DFT results

Task: estimate the r²SCAN molecular dynamics result for the As recoil in aluminium arsenide (F-43m, No. 216) (bonded to 4 Al, 144-atom cell at 0 K, kicked about 3° off [110], 33° from pointing at a bonded neighbour, on a line that passes 0.2 Å from the As atom 4.0 Å ahead, one trajectory after a recoil of 32.6 eV).
Answer: recoil atom kinetic energy after 59.97 fs 3.21 eV, recoil atom kinetic energy after 89.89 fs 1.55 eV, recoil atom kinetic energy after 134.5 fs 0.90 eV, recoil atom kinetic energy after 202.79 fs 0.73 eV, recoil atom kinetic energy after 302.63 fs 1.02 eV and recoil atom kinetic energy after 452.71 fs 0.46 eV

Q: What does r²SCAN molecular dynamics give for the N recoil in disilicon dinitride oxide (sinoite structure, axes c < b < a, bonded to 3 Si, 200-atom cell at 0 K, kicked about 3° off [010], 26° from pointing at a bonded neighbour, on a line that passes 0.6 Å from the N atom 2.8 Å ahead, one trajectory after a recoil of 27.1 eV)?
A: The recoil atom kinetic energy after 26.37 fs is 4.01 eV, the recoil atom kinetic energy after 39.17 fs is 0.91 eV, the recoil atom kinetic energy after 59.35 fs is 0.71 eV, the recoil atom kinetic energy after 87.25 fs is 0.33 eV, the recoil atom kinetic energy after 131.74 fs is 0.20 eV and the recoil atom kinetic energy after 195.11 fs is 0.60 eV.

Task: estimate the r²SCAN molecular dynamics result for the Sb recoil in antimony tritelluride (tetradymite structure, bonded to 6 Te, 140-atom cell at 0 K, at r2SCAN+rVV10's lattice, kicked along [-0.84 1 -0.16 -0.28], 14° from pointing at a bonded neighbour, on a line that passes 0.8 Å from the Te atom 3.1 Å ahead, one trajectory after a recoil of 10.9 eV).
Answer: recoil atom kinetic energy after 7.9 fs 10.69 eV, recoil atom kinetic energy after 10.64 fs 10.49 eV, recoil atom kinetic energy after 16.19 fs 9.80 eV, recoil atom kinetic energy after 25.08 fs 7.29 eV, recoil atom kinetic energy after 36.42 fs 2.61 eV and recoil atom kinetic energy after 53.99 fs 0.99 eV

Q: What does r²SCAN molecular dynamics give for the Sb recoil in gallium(III) antimonide (F-43m, No. 216) (bonded to 4 Ga, 144-atom cell at 0 K, kicked about 3° off [-1-1-1], 3° from pointing at a bonded neighbour, on a line that passes 0.1 Å from the Ga atom 2.6 Å ahead, one trajectory after a recoil of 8.29 eV)?
A: The recoil atom kinetic energy after 78.62 fs is 0.17 eV, the recoil atom kinetic energy after 116.84 fs is 0.12 eV, the recoil atom kinetic energy after 172.91 fs is 0.00 eV, the recoil atom kinetic energy after 255.41 fs is 0.09 eV, the recoil atom kinetic energy after 382.91 fs is 0.09 eV and the recoil atom kinetic energy after 577.91 fs is 0.01 eV.

Q: What does r²SCAN molecular dynamics give for the B recoil in boron nitride (hexagonal BN structure, bonded to 3 N, 192-atom cell at 0 K, at r2SCAN+rVV10's lattice, kicked about 3° off [0001], 88° from pointing at a bonded neighbour, on a line that passes 0.2 Å from the N atom 3.2 Å ahead, one trajectory after a recoil of 39.1 eV)?
A: The recoil atom kinetic energy after 256.57 fs is 0.28 eV and the recoil atom kinetic energy after 385.86 fs is 0.60 eV.

Task: estimate the r²SCAN molecular dynamics result for a recoiling C atom in SiC (P63mc) (4H polytype, on one of the polytype's inequivalent sites, bonded to 4 Si, 192-atom cell at 0 K, kicked along [-1 0.52 0.48 0.73], 45° from pointing at a bonded neighbour, on a line that passes 0.9 Å from the Si atom 4.3 Å ahead, one trajectory after a recoil of 27.1 eV).
Answer: recoil atom kinetic energy after 269.86 fs 0.32 eV and recoil atom kinetic energy after 407.57 fs 0.08 eV

Task: estimate the r²SCAN molecular dynamics result for a recoiling Ga atom in GaN (P63mc) (wurtzite structure, bonded to 4 N, 192-atom cell at 0 K, kicked along [0.78 0.11 -0.89 -1], 52° from pointing at a bonded neighbour, on a line that passes 1.1 Å from the Ga atom 4.4 Å ahead, one trajectory after a recoil of 29.7 eV).
Answer: recoil atom kinetic energy after 6.21 fs 27.24 eV, recoil atom kinetic energy after 8.72 fs 25.51 eV, recoil atom kinetic energy after 11.29 fs 23.80 eV, recoil atom kinetic energy after 18.11 fs 19.80 eV, recoil atom kinetic energy after 25.56 fs 15.78 eV and recoil atom kinetic energy after 39.34 fs 9.75 eV

Task: estimate the r²SCAN molecular dynamics result for the O recoil in hafnium dioxide (monoclinic baddeleyite structure, axes a < b < c, β = 99°, bonded to 3 Hf, 192-atom cell at 0 K, kicked about 3° off [-100], 59° from pointing at a bonded neighbour, on a line that passes 1.0 Å from the Hf atom 3.4 Å ahead, one trajectory after a recoil of 42.8 eV) (remark: the pseudopotentials are a few % off in the closest collision).
Answer: recoil atom kinetic energy after 2.48 fs 40.47 eV, recoil atom kinetic energy after 3.98 fs 37.29 eV, recoil atom kinetic energy after 5.53 fs 33.50 eV, recoil atom kinetic energy after 8.27 fs 28.79 eV, recoil atom kinetic energy after 12.55 fs 8.48 eV and recoil atom kinetic energy after 18.43 fs 15.42 eV